Calculated properties

When H_i near the SiO2/Si-strained Si0.5Ge0.5(001) interface (0.6 Å into the amorphous SiO2 from interface 1, bonded to 1 Si at charge +1, bonded to 1 Si at charge -1) is calculated with DFT (r2SCAN) (remark: one site in one model; one charge is only metastable; includes a wider rearrangement of the stack; its rebonding leaves an atom further out short of a bond; the same calculation in HSE06 missed its lab check), the energy of the 0/-1 transition level relative to the valence-band edge of Si0.5Ge0.5 is 0.53 eV.